Computed values

We ran LDA on r2SCAN+rVV10 geometries on a ferroelectric o-phase (Pca21) Hf0.5Zr0.5O2 (111) layer between two grounded Ru (0001) contacts (6 cation planes thick, ordered alloy, hcp Ru strained to fit the film, abrupt single-domain model, polarization counted from cubic fluorite, with 1/2 O removed for each outermost cation at its top interface) (remark: not checked against measurements; such voltages were far off in lab checks, mostly with the wrong sign) and found that its built-in potential at zero displacement field (top minus bottom electron barrier) is -0.24 V.

When a shorted capacitor of wurtzite Al0.67Sc0.33N (0001) between Al(111) electrodes (8 cation planes thick, ordered alloy with zigzag chains of the rarer cation, fcc Al strained to fit the film, abrupt single-domain model, with 1/3 N added for each outermost cation at its top interface) is calculated with LDA on r2SCAN+rVV10 geometries (remark: not checked against measurements; an electrode reconstructed; such voltages were far off in lab checks, mostly with the wrong sign), the built-in potential at zero displacement field (top minus bottom electron barrier) is -0.13 V.